Calculated properties

A neutral Ga vacancy in Ag2AlGaS4 (space group I-4) (32-atom cell) was studied in DFT-LDA (remark: doubtful: the moment doesn't fit the electron count, so bands are partly filled on this k-mesh), where its net magnetic moment of the simulation cell (spin only) equals 2.208 Bohr magnetons and its maximum site-projected spin moment equals 0.277 Bohr magnetons.
Within RPBE, a 2D slab of HfNbS4 (space group P2/m) (2 layers) is found to have a workfunction of 5.39 eV.
Within revPBE, a sheet of Sn3S5Se (remark: doubtful) is found to have an ionisation energy of 6.55 eV.
zircon-type yttrium arsenate(110) surface (space group I41/amd) (5.0 Å film) was studied in MS2 (remark: doubtful: it includes the strain energy of another functional's geometry), where its E_surf equals 0.89 J/m2.
Within DFT (PBEsol), Sc3InN4 (space group C2/m) is found to have a calculated largest energy gap near the Fermi level of 0.618 eV and a calculated energy gap between occupied and unoccupied states of 0.618 eV.
I on a lattice site in tellurium (Te) (space group P3121) (1 in 27) was studied in r2SCAN meta-GGA (remark: doubtful: it includes the strain energy of another functional's geometry), where its ΔE_sub equals 0.27 eV.
A Te dopant on a S site (next to 3 Mo) in MoVS4 (space group P-6m2) (1 in 16) was studied in PBE+D3(BJ), where its density of states within about 0.4 eV of the Fermi energy equals 0.340 states/eV per atom, its spin polarization P close to the Fermi level equals -22.00 %, its net magnetic moment of the simulation cell (spin only) equals 2.838 Bohr magnetons and its maximum site-projected spin moment equals 0.599 Bohr magnetons.
B2 cobalt aluminide(110) surface (space group Pm-3m) (9.9 Å film) was studied in r2SCAN meta-GGA (remark: doubtful: it includes the strain energy of another functional's geometry), where its E_surf equals 2.39 J/m2.
ScInAlN3 (space group P3m1) was studied in HSE06 hybrid DFT, where its calculated largest energy gap near the Fermi level equals 2.900 eV and its calculated energy gap between occupied and unoccupied states equals 2.900 eV.
A Bi dopant on a Se site in TaWS2Se2 (space group P-6m2) (1 in 8) was studied in r2SCAN+rVV10 (remark: doubtful), where its density of states within about 0.4 eV of the Fermi energy equals 0.432 states/eV per atom.
marcasite-type iron diselenide(010) surface (space group Pnnm) (8.7 Å film) was studied in SevenNet-l3i5 (machine-learned potential), where its E_surf equals 0.89 J/m2.
Within DFT-LDA, HfZr2N3(10-10) surface (space group P-3m1) (11.1 Å film) (remark: doubtful: it includes the strain energy of another functional's geometry) is found to have an E_surf of 3.01 J/m2.
Within DFT (PBEsol), Mg2ZnO3(10-10) surface (space group P-3m1) (7.8 Å film) is found to have a CBM depth below vacuum of 3.93 eV.
A 2D slab of boron nitride (BN) (space group P-6m2) (3 layers) was studied in DFT (PBE), where its CBM depth below vacuum equals 1.33 eV. In experiments on BN (cubic, F-43m), the electron affinity is -0.3 eV.
A neutral interstitial O atom in TaW3S4Se4 (space group P3m1) (36-atom cell, from the pure elements) was studied in PBE+D3(BJ), where its E_form equals -0.66 eV.
HfZr5N6 (space group P-1) was studied in DFT (PBE), where its density of states within about 0.4 eV of the Fermi energy equals 0.316 states/eV per atom.
Within DFT-LDA, Fe3Si (space group Fm-3m) (remark: doubtful) is found to have a density of states within about 0.4 eV of the Fermi energy of 0.978 states/eV per atom.
Within DFT (PBEsol), a neutral missing S atom in SnSSe (space group I41md) (24-atom cell, from the pure elements) is found to have an E_form of 1.41 eV.
Within DFT (PBE), the (110) surface of MnSb4 (space group C2/m) (11.8 Å film) is found to have a workfunction of 4.63 eV.
The (001) facet of periclase (magnesia) (4.2 Å film) was studied in DFT-LDA, where its ionisation energy equals 5.57 eV. As measured, MgO (Fm-3m) has an ionisation energy of 9.1 eV (UPS).
NaLaOSe(11-20) surface (space group R3m) (10.0 Å film) was studied in HSE06@PBE, where its calculated band-gap energy equals 2.64 eV.
A neutral missing Zr atom in HZO (HfZrO4) (space group P-4m2) (24-atom cell, from the pure elements) was studied in DFT (PBE) (remark: doubtful: it includes the strain energy of another functional's geometry), where its E_form equals 15.77 eV.
A neutral Zn-on-S antisite in Zn2SSe (space group P-4m2) (32-atom cell) was studied in revTPSS, where its maximum site-projected spin moment equals 0.225 Bohr magnetons.
Within rev-vdW-DF2, a 2D slab of Ge2Sb2S5 (space group P-3m1) (1 layer) is found to have a CBM depth below vacuum of 5.08 eV.